tetragonal Nb₄TaGe₃(1 0 0) in I4/mcm, thickness t = 10.1 Å by HSE06 => computed band gap 0.00 eV
rhombohedral Mo₂WV₂(0001) in R3̄m, thickness t = 17.7 Å by MS-B86bl => computed band gap 0.00 eV
orthorhombic Li₆AsP in Amm2 by LDA => computed band gap 0.47 eV
trigonal AlGaSeS in P3̄m1, 2D slab, 2L by HISS => computed band gap 2.80 eV
L21 InCu₂Gd(1 1 0), thickness t = 4.6 Å by r2SCAN => computed band gap 0.00 eV
ScVAsPO8 in Cm by GW (G0W0@r2SCAN) => computed band gap 3.01 eV
rhombohedral TiCl₂ in R3m, 2D slab, 2L by LDA (VWN) => computed band gap 0.83 eV
tetragonal BiCoLa₃(1 0 0) in I4/mcm, thickness t = 3.7 Å by HSE06 => computed band gap 0.00 eV
KGeH3 in P21/m by MVS => computed band gap 2.91 eV
rhombohedral LuNaPo₂ in R3̄m by HSE06 => computed band gap 1.74 eV
hexagonal InPdLa in P6̄2m by HSE06 => computed band gap 0.00 eV
monoclinic PdTeSe(0 1 0) in P2₁/m, thickness t = 9.8 Å by HSE06 => computed band gap 0.00 eV
tetragonal PtRu(1 1 0) in P4/nmm, thickness t = 3.8 Å by HSEsol => computed band gap 0.00 eV
rhombohedral Pd₃Ir₂(101̄1) in R3̄m, thickness t = 9.4 Å by LDA => computed band gap 0.00 eV
monoclinic Sn₂HfS₂Se₄ in Cm by r2SCAN+D3(BJ) => computed band gap 0.49 eV
trigonal NbTaMg₄O₉ in P3c1 by r2SCAN => computed band gap 4.36 eV